## Co<sub>2</sub>VSi<sub>3</sub> (P-4m2)
PET-OMat-S (machine-learned potential) results
G<sub>H</sub>: 62.90 GPa
VRH-averaged elastic modulus E: 167.3 GPa
C<sub>11</sub>: 262.7 GPa
C<sub>12</sub>: 105.9 GPa
C<sub>13</sub>: 125.8 GPa
C<sub>33</sub>: 236.7 GPa

## PbSeS (Pmn21)
SG4 results
mean atomic volume: 28.9 Å^3/atom

## Ba<sub>2</sub>HfTaO<sub>6</sub> (P4/mmm)
MACE-MPA-0 (machine-learned potential) results
G<sub>H</sub>: 78.16 GPa
VRH-averaged elastic modulus E: 200.3 GPa
C<sub>11</sub>: 254.5 GPa
C<sub>12</sub>: 112.5 GPa
C<sub>13</sub>: 89.99 GPa
C<sub>33</sub>: 282.3 GPa

## YTiCu<sub>2</sub> (P4/mmm), fixed YTiRu<sub>2</sub> cell
HSE06 results
DOS within ~0.2 eV of E<sub>F</sub>: 0.577 states/eV per atom
spin polarisation in the vicinity of the Fermi level: 7.78 %
largest local spin magnetic moment μ<sub>spin</sub>: 0.905 μ_B

## TiWC (Cm)
r²SCAN results
ρ: 10.78 g/cm³
average nearest-neighbour interatomic distance: 2.096 angstrom
length of lattice vector a: 5.240 angstrom
cell length b: 9.057 angstrom
length of lattice vector c: 4.747 angstrom
angle between the a and c axes of the conventional cell: 90.38 degrees

## ordered Mg<sub>0.4</sub>Cd<sub>0.6</sub>S (R3m), at 1 GPa
GGA-PBEsol results
static ε<sub>r</sub>: 8.2

## InGa<sub>2</sub>Al<sub>2</sub>P<sub>5</sub> (Cm)
PET-OMat-S (machine-learned potential) results
G<sub>H</sub>: 43.55 GPa
VRH-averaged elastic modulus E: 109.3 GPa
VRH Poisson's ratio: 0.254
empirical-model Hv: 6.577 GPa
longitudinal wave velocity of the polycrystalline aggregate: 6.131 km/s
transverse elastic wave velocity in the polycrystal: 3.519 km/s

## IrRh (P-6m2)
GGA-PBEsol results
DOS within ~0.2 eV of E<sub>F</sub>: 1.395 states/eV per atom
avg. Fermi velocity v<sub>F</sub>: 4.306 10⁵ m/s
G<sub>H</sub>: 141.5 GPa
VRH-averaged elastic modulus E: 373.2 GPa
C<sub>11</sub>: 579.4 GPa
C<sub>12</sub>: 212.6 GPa